Simulation summary

BaAlF6 (Fm-3m) by HSE06 hybrid DFT (remark: without LO-TO splitting) => highest Γ-point phonon frequency 572 1/cm
monoclinic MgGeN<sub>2</sub> (magnesium germanium nitride) (Cm, monoclinic) by SevenNet-l3i5+D3(BJ) (machine-learned potential) (remark: without LO-TO splitting) => highest Γ-point phonon frequency 780 1/cm
tetragonal Zr<sub>4</sub>PdHg (P4/mmm, tetragonal) by BEEF-vdW (remark: without LO-TO splitting) => highest Γ-point phonon frequency 207 1/cm
tetragonal LaAuZn<sub>2</sub>Sn (I4mm, tetragonal) by PET-MAD-S 1.6 (machine-learned potential) (remark: without LO-TO splitting) => highest Γ-point phonon frequency 174 1/cm
monoclinic CsAgO<sub>2</sub> (C2/c, monoclinic) by GGA-PBEsol (remark: without LO-TO splitting) => highest Γ-point phonon frequency 586 1/cm
rhombohedral ZrNbMoP<sub>3</sub> (R3, rhombohedral) by HSE06 hybrid DFT (remark: without LO-TO splitting) => highest Γ-point phonon frequency 400 1/cm
tetragonal Y<sub>2</sub>Zn<sub>2</sub>AsSbO<sub>2</sub> (P4mm, tetragonal) by r2SCAN meta-GGA (remark: without LO-TO splitting) => highest Γ-point phonon frequency 485 1/cm
rhombohedral Ga<sub>4</sub>AlPAs<sub>4</sub> (R3m, rhombohedral), -2.25% biaxial strain parallel to (0001), zero out-of-plane strain by GGA-PBEsol (remark: without LO-TO splitting) => highest Γ-point phonon frequency 446 1/cm
rhombohedral MnGaF<sub>6</sub> (R-3, rhombohedral) by CHGNet 0.3.0 (machine-learned potential) (remark: without LO-TO splitting) => highest Γ-point phonon frequency 522 1/cm
OsPdBi (F-43m) by optB88-vdW (remark: without LO-TO splitting) => highest Γ-point phonon frequency 163 1/cm
rhombohedral ordered GeSe<sub>0.5</sub>Te<sub>0.5</sub> (R3m, rhombohedral), uniaxial [1-100] strain of +3% by r2SCAN+rVV10 (remark: without LO-TO splitting) => highest Γ-point phonon frequency 213 1/cm
rhombohedral K<sub>2</sub>LiAs (R3m, rhombohedral) by HSE06 hybrid DFT (remark: without LO-TO splitting) => highest Γ-point phonon frequency 279 1/cm
tetragonal KTlH<sub>2</sub>I<sub>4</sub> (I422, tetragonal) by PET-MAD-S 1.6 (machine-learned potential) (remark: without LO-TO splitting) => highest Γ-point phonon frequency 824 1/cm
tetragonal HfMoN (P4/nmm, tetragonal) by HSE06 hybrid DFT (remark: without LO-TO splitting) => highest Γ-point phonon frequency 597 1/cm
tetragonal AuPO<sub>4</sub> (gold(III) phosphate) (I-4, tetragonal) by GGA-PBEsol (remark: without LO-TO splitting) => highest Γ-point phonon frequency 995 1/cm
trigonal MgLaAg<sub>2</sub>Cu<sub>2</sub> (P-3m1, trigonal), same cell size and shape as MgLaAg<sub>2</sub>Zn<sub>2</sub> by r2SCAN meta-GGA (remark: without LO-TO splitting) => highest Γ-point phonon frequency 197 1/cm